| formula | symmetry | case | method | remark | substitution energy [eV] |
|---|---|---|---|---|---|
| rutile HfO2 | P42/mnm | N substituting for O, 1 in 16 | r2SCAN meta-GGA | doubtful: it includes the strain energy of another functional's geometry | 5.4 |